Calculated properties

Q: What does r²SCAN+rVV10 give for CoSr₂LiH₆ (space group Fm3̄m)?
A: The density is 3.93 g/cm³, the energy above competing phases is 1 meV/atom and the cohesive energy is 3.03 eV/atom.

Q: What does r2SCAN give for Au₂SrGe₂ (space group P4/nmm)?
A: The density is 9.68 g/cm³, the cohesive energy is 3.79 eV/atom and the states at Fermi level is 0.354 per eV per atom.
In experiments on Au2SrGe2 (ThCr2Si2 type, I4/mmm), the density is 9.89 g/cm³ (X-ray density, X-ray diffraction).

Task: estimate the r2SCAN result for CaAlSiH (space group P3m1).
Answer: density 2.29 g/cm³, energy above competing phases 5 meV/atom and cohesive energy 3.64 eV/atom

Task: estimate the r2SCAN result for Ti₂PbSrO₆ (space group Pmc2₁).
Answer: density 6.59 g/cm³, energy above competing phases 8 meV/atom and cohesive energy 6.09 eV/atom

Q: What does r²SCAN+rVV10 give for AuKTe (space group P6₃/mmc)?
A: The density is 6.64 g/cm³, the energy above competing phases is -46 meV/atom, the cohesive energy is 3.14 eV/atom and the states at Fermi level is 0.02 per eV per atom.

Task: estimate the r2SCAN result for Na₄CaC₃N₆ (space group Im3̄m).
Answer: density 2.25 g/cm³ and cohesive energy 4.87 eV/atom

Q: What does r²SCAN+rVV10 give for SnAc₂Cl₂ (space group P3̄m1)?
A: The density is 6.35 g/cm³, the energy above competing phases is 12 meV/atom and the cohesive energy is 4.73 eV/atom.

Task: estimate the r²SCAN+rVV10 result for Tl₂HfCl₆ (thallium hexachlorohafnate) (space group Fm3̄m).
Answer: density 5.49 g/cm³ and cohesive energy 3.98 eV/atom
In experiments on Tl2HfCl6 (Fm-3m), the density is 5.25 g/cm³.

Task: estimate the vdW-DF-cx result for AgAuBr2 (space group C2/m).
Answer: density 6.91 g/cm³ and energy above competing phases 51 meV/atom

Task: estimate the r²SCAN+rVV10 result for Ni₂Ta (space group I4/mmm).
Answer: density 12.92 g/cm³, energy above competing phases 8 meV/atom, cohesive energy 6.37 eV/atom and states at Fermi level 0.39 per eV per atom

Q: What does r2SCAN give for LiMgCdIn (space group R-3m)?
A: The density is 5.05 g/cm³, the energy above competing phases is 95 meV/atom, the cohesive energy is 1.84 eV/atom and the states at Fermi level is 0.27 per eV per atom.

Q: What does r2SCAN give for CoMgSb (space group F4̄3m)?
A: The density is 6.21 g/cm³, the cohesive energy is 3.10 eV/atom and the states at Fermi level is 0.898 per eV per atom.

Task: estimate the r²SCAN+rVV10 result for ZnIn2SeS2 (space group P3m1).
Answer: density 4.78 g/cm³, energy above competing phases 115 meV/atom and cohesive energy 3.30 eV/atom

Q: What does r²SCAN+rVV10 give for AuTe₂Br (space group Cmcm)?
A: The density is 7.77 g/cm³, the cohesive energy is 2.80 eV/atom and the states at Fermi level is 0.077 per eV per atom.

Q: What does r2SCAN give for Ti2NbO2N3 (space group Cmc21)?
A: The density is 4.59 g/cm³, the energy above competing phases is 8 meV/atom and the cohesive energy is 6.59 eV/atom.

Task: estimate the r2SCAN result for La2MgSn2 (space group P4/mbm).
Answer: density 5.90 g/cm³, energy above competing phases -3 meV/atom, cohesive energy 4.02 eV/atom and states at Fermi level 0.43 per eV per atom

Task: estimate the r²SCAN+rVV10 result for TiTe (titanium(II) telluride) (space group P6̄m2).
Answer: density 6.92 g/cm³, energy above competing phases 82 meV/atom, cohesive energy 4.42 eV/atom and states at Fermi level 0.24 per eV per atom

Task: estimate the PBEsol result for InHgMgY (space group F4̄3m).
Answer: density 7.75 g/cm³ and states at Fermi level 0.30 per eV per atom

Task: estimate the r2SCAN result for ReRh2 (space group Cmcm).
Answer: density 15.64 g/cm³, energy above competing phases -33 meV/atom, cohesive energy 6.33 eV/atom and states at Fermi level 0.73 per eV per atom

Q: What does r²SCAN+rVV10 give for CuLiO₂ (space group P2₁/c)?
A: The density is 4.88 g/cm³, the energy above competing phases is -69 meV/atom and the cohesive energy is 4.18 eV/atom.

Task: estimate the r2SCAN result for ZrBi₂Ba₃O₉ (space group P3c1).
Answer: density 7.37 g/cm³, energy above competing phases 17 meV/atom and cohesive energy 5.31 eV/atom

Q: What does r2SCAN give for Heusler AlHfNi₂?
A: The density is 9.72 g/cm³, the energy above competing phases is 17 meV/atom, the cohesive energy is 5.45 eV/atom and the states at Fermi level is 0.67 per eV per atom.

Q: What does r²SCAN+rVV10 give for CuCs₂HCl₆ (space group C2/m)?
A: The density is 3.36 g/cm³, the energy above competing phases is 39 meV/atom and the cohesive energy is 2.94 eV/atom.

Task: estimate the r2SCAN result for LiZnN (lithium zinc nitride) (space group F4̄3m).
Answer: density 4.98 g/cm³, energy above competing phases -96 meV/atom and cohesive energy 3.00 eV/atom
When LiZnN (F-43m) is measured, the density is 4.61 g/cm³ (antifluorite type).

Q: What does r²SCAN+rVV10 give for PdNa₂C₂ (space group P3̄m1)?
A: The density is 3.33 g/cm³, the energy above competing phases is 43 meV/atom and the cohesive energy is 4.42 eV/atom.

Q: What does r²SCAN+rVV10 give for SrCaPd2N2 (space group Pmmm)?
A: The density is 5.90 g/cm³, the energy above competing phases is 101 meV/atom, the cohesive energy is 4.39 eV/atom and the states at Fermi level is 0.48 per eV per atom.

Task: estimate the r2SCAN result for CaB₂O₄ (calcium metaborate) (space group I4̄).
Answer: density 3.16 g/cm³, energy above competing phases 93 meV/atom and cohesive energy 6.53 eV/atom
Experiment gives CaB2O4 (calciborite, Pccn) a density of 2.88 g/cm³ (measured specific gravity).

Q: What does r²SCAN+rVV10 give for Cd₃TeO₆ (tricadmium tellurate) (space group P2₁/c)?
A: The density is 7.51 g/cm³, the energy above competing phases is -55 meV/atom and the cohesive energy is 3.73 eV/atom.

Task: estimate the PBEsol result for LaK₂BrF₄ (space group P4/mmm).
Answer: density 3.85 g/cm³

Q: What does r²SCAN+rVV10 give for Sr(ClO₂)₂ (strontium chlorite) (space group C2/m)?
A: The density is 3.53 g/cm³, the energy above competing phases is 313 meV/atom and the cohesive energy is 3.26 eV/atom.
Measurements on Sr(ClO2)2 (phase not stated) find a density of 3.23 g/cm³ (298 K).

Q: What does r²SCAN+rVV10 give for Cu₃RbBr₄ (space group I222)?
A: The density is 4.55 g/cm³, the energy above competing phases is 48 meV/atom and the cohesive energy is 3.11 eV/atom.

Task: estimate the r2SCAN result for LiRhH (space group P4/mmm).
Answer: density 6.66 g/cm³, energy above competing phases 137 meV/atom, cohesive energy 3.33 eV/atom and states at Fermi level 0.44 per eV per atom